{"formula": "Fe2AlB2 MAB phase", "case": "hydrogen interstitial (H_i)", "xc": "r²SCAN", "binding energy Eb of one inserted H atom [eV]": -0.67, "ΔV_rel(H_i) [Å³]": 2.5, "H-induced change in net cell magnetic moment (one atom added) [Bohr magnetons]": 0.46}